Computed values

Q: What does HSE06 hybrid DFT give for the (100) surface of Au7CuAl2 (I4/mmm) (4.1 Å film) (remark: doubtful: it includes the strain energy of another functional's geometry)?
A: The surface formation energy is 0.92 J m⁻².

Q: What does PBEsol+SOC give for intermetallic TiNbRuAl5 (P4/mmm, No. 123)?
A: The volume is 15.2 Å³ per atom.

Task: estimate the SevenNet-l3i5 (machine-learned potential) result for a H_{N} center in Ca4Pd2N (calcium palladium nitride) (I4/mmm, No. 139) (1 of 5 replaced).
Answer: substitution energy 0.55 eV

Task: estimate the MACE-MPA-0 (machine-learned potential) result for a neutral V_{Rb} center in Rb2PdAgF6 (rubidium palladium silver fluoride) (I4/mmm, No. 139) (30-site supercell, all Δμ = 0 relative to the elemental phases).
Answer: defect formation enthalpy ΔH_f 4.17 eV

Q: What does r2SCAN meta-GGA give for the (010) face of Pb5CdS6 (lead cadmium sulfide) (C2/m, No. 12) (12.3 Å thick film)?
A: The surface formation energy is 0.35 J m⁻².

Task: estimate the HISS+SOC result for the (11-20) face of KZrTe2 (potassium zirconium telluride) (R3m, No. 160) (8.1 Å thick film) (remark: doubtful: it includes the strain energy of another functional's geometry).
Answer: surface formation energy 0.30 J m⁻²

Q: What does r2SCAN meta-GGA give for the (100) surface of Hf2Ta3Si4 (P21/c) (12.8 Å film) (remark: doubtful: the average over energy may be far from the value at the Fermi level itself, and can even change the other way)?
A: The electronic density of states near the Fermi level (within about 0.2 eV) is 0.372 states/eV per atom.

Q: What does HSE06 hybrid DFT give for a neutral V_{O} center (4-fold site) in NaSc2BiO6 (sodium scandium bismuth oxide) (R3, No. 146) (40-atom host supercell)?
A: The calculated largest gap near E_F is 1.980 eV and the calculated occupied-unoccupied gap is 1.980 eV.

Q: What does DFT (PBEsol) give for Co7RhZn4B4 (cobalt rhodium zinc boride) (P1, No. 1)?
A: The electronic density of states near the Fermi level (within about 0.4 eV) is 0.750 states/eV per atom and the excess enthalpy over a mechanical mixture of Cmcm Rh2ZnB and Cmcm Co2ZnB is 13.77 meV per atom.

Q: What does HSE06 hybrid DFT give for GaAl3Sb4 (gallium aluminum antimonide) (Cm, No. 8)?
A: The calculated bandgap is 1.09 eV.

Task: estimate the DFT (PBEsol) result for Hf substituting for Zr (12-fold site) in Zr3Cu4Si4 (C2/m) (1 in 9).
Answer: electronic density of states near the Fermi level (within about 0.4 eV) 0.418 states/eV per atom

Task: estimate the PET-OMat-S (machine-learned potential) result for the (001) face of Bi5Se8 (bismuth selenide) (F-43m, No. 216) (17.9 Å thick film).
Answer: surface formation energy 0.12 J m⁻²